Computed values

1. A15 Ta3Au [Pm-3n], +1% uniaxial strain along [001], other dimensions held: DFT-HSE06 (remark: without LO-TO splitting) highest zone-center phonon frequency 249 cm-1
2. TiRuPtAl [P4mm]: TPSS calculated band gap 0.00 eV
3. tetragonal Sr2SeF2 [I4/mmm]: MS-PBEl (remark: doubtful) mean electron effective mass 0.61 m_e
4. L21 NbFe2Al, biaxial ε∥ = +2%, (110) plane: DFT-r2SCAN volume 13.0 Å³/atom
5. orthorhombic Ba2Ta2O7 [Imma], sheared by +2.4% between the [001] and [010] axes: optB88-vdW calculated smallest direct gap 3.233 eV
6. hexagonal SrCuSn [P63/mmc]: DFT-r2SCAN (remark: without LO-TO splitting) highest zone-center phonon frequency 203 cm-1
7. tetragonal LaAu2Sn2 [I4/mmm], lattice parameters set to LaAu2Ge2 values: DFT-r2SCAN density of states within about 0.2 eV of the Fermi level 0.270 states/eV per atom
8. rhombohedral CaGa2P2O7 [R32]: DFT-r2SCAN volume 14.7 Å³/atom